First-principles data

Q: What does r2SCAN+rVV10 + harmonic transition-state theory on rescaled rev-vdW-DF2 geometries and vibrations give for near-surface N out-diffusion in Rh(111) (N_sub → N_ads between lowest-energy sites, starting depth ≤ 2.15 Å, weakest-bound of 6 adatoms per cell (10.6 nm⁻²), the rest coadsorbed) (remark: not checked against measurements; the slab may have a lower magnetic state; the saddle leads to a state with a displaced host atom)?
A: The log10 of the rate constant in s⁻¹ (200 °C) is 0.0, the log10 of the rate constant in s⁻¹ (300 °C) is 2.3 and the log10 of the rate constant in s⁻¹ (400 °C) is 3.9.

Q: What does BEEF-vdW + harmonic transition-state theory on rescaled rev-vdW-DF2 geometries and vibrations give for near-surface N out-diffusion in Mo(110) (from the preferred subsurface site in the top 2.15 Å to the preferred adsorption site, at 1.8 N atoms per nm²)?
A: The log10 of the rate constant in s⁻¹ (200 °C) is 10.3, the log10 of the rate constant in s⁻¹ (300 °C) is 10.8 and the log10 of the rate constant in s⁻¹ (400 °C) is 11.1.